DFT results

| crystal | symmetry | system | theory | result |
|---|---|---|---|---|
| rhombohedral LaFeO3 | R-3c | Ca substituting for La, 12.5% Ca | r2SCAN meta-GGA | cell length a 5.571 Å; c lattice constant 13.38 Å; average of the 9 shortest interatomic distances from the doping site 2.675 Å; ΔV_atom/V_atom -1.808 % |
| tetragonal EuCoGe3 | #107 | Pb-on-Ge substitution (Pb_Ge) (6-fold site), 1 in 15 | DFT (PBEsol) | cell length a 4.286 Å; c lattice constant 9.861 Å; average of the 2 shortest interatomic distances from the doping site 2.510 Å; ΔV_atom/V_atom 2.968 % |
| cubic ScPdAuZn | #216 | - | r2SCAN meta-GGA | cell length a 6.420 Å; mass per unit volume 10.38 g cm⁻³; average nearest-neighbour interatomic distance 2.780 Å; minimum nearest-neighbour distance 2.780 Å |
| Sn3S5Se | P31m | - | HSE06+D3 | cell length a 6.365 Å; c lattice constant 6.149 Å; mass per unit volume 4.582 g cm⁻³; average nearest-neighbour interatomic distance 2.567 Å; average interlayer spacing 6.149 Å |